Calculated properties

Co2SiGe [Cm, monoclinic], uniaxially strained by +0.8% along [001]
functional: DFT-PBEsol
volume: 12.2 Å³/atom

intermetallic LaAgIn5 [P4/mmm, tetragonal], -2.25% (001) biaxial strain
functional: PET-MAD-S 1.6 (machine-learned potential)
volume: 25.2 Å³/atom

Fe3SnS2 [P63/mmc]
functional: rVV10
volume: 17.8 Å³/atom

La2CF2 [R-3m, rhombohedral]
functional: rev-vdW-DF2
volume: 18.7 Å³/atom